Calculated properties

Formula & Case & Method & Remark & Result \\
\hline
rearranged configuration of clean monoclinic HfO$_2$(001) after HCl adsorption at 2.8 molecules/nm² & removal of one surface atom as H2O(g), in-plane supercell area: 1.05 nm2 & r²SCAN+rVV10 & not checked against measurements; an upper bound & E$_{removal}$ (easiest site found, any ligands from the surface) 1.99 eV \\
Si(100)-(2×1), with one OH and one H on each dimer, and every OH on the same side of the row & etch step (*Si)2(*SiH)Si(OH) + HF(g) + HF(g) → (*Si)(*SiH)SiF(OH) + *SiH + HF(g) (HF breaking the Si-Si back bond, with a second HF as the proton's relay), 1.18 nm² cell & HSE06-D3(BJ)//r²SCAN+rVV10 & r2SCAN+rVV10 missed its lab check on barriers & barrier height measured from the adsorbed state 1.83 eV; transition-state energy relative to the separated reactants 0.46 eV; E$_{TS}$ − E$_{products}$(ads) 1.45 eV \\
MgCp2 adsorbed on bare amorphous InGaZnO4 & coverage 0.86 per nm², intact & r²SCAN+rVV10 & not checked against measurements; partly dissociated, with a bond stretched by over 18%; one small patch, and a learned potential made the glass; at best metastable, as a reacted form is lower in r2SCAN+rVV10 & adsorption energy (negative if bound) -2.74 eV \\
dried a-SiO$_2$ with strained, exposed Si atoms and 1.4 free OH groups per nm² & C atom (in C5H13AlO; bonded to H, O and 2 C) of reacted AlMe2(OiPr) (inserted into a surface Si-O bond), areal coverage of 0.69 per square nanometer & PBEsol ΔSCF on r²SCAN+rVV10 geometries & not checked against measurements; one small patch, and a learned potential made the glass; the surface is metastable, as it has a lower form; other products may be lower & carbon 1s core-electron binding energy shift (ΔCEBE) relative to C bonded to H, O and 2 C in gaseous (CH3)2AlOCH(CH3)2 1.23 eV \\